surface-hydroxylated m-ZrO<sub>2</sub>(001) (7.5 OH_br/nm²), surface Zr atom (bonded to 6 O, and to N of the adsorbate; 1.0 Å below the adsorbate-free surface's top heavy atom) beside the adsorbed product of the step O-H* + Hf(NMe2)4 → O-Hf(NMe2)3* + HNMe2, surface concentration Γ = 0.93 nm⁻² | r²SCAN ΔSCF on r²SCAN+rVV10 geometries (remark: its lab check passed, but had no case like this; its calibration, in a metal, may not carry over; the product may have lower forms; less sure for a transition metal in a compound) | core-level Zr 3d5/2 binding energy (from the vacuum level of the adsorbate-free surface, calibrated to one measured line) 186.47 eV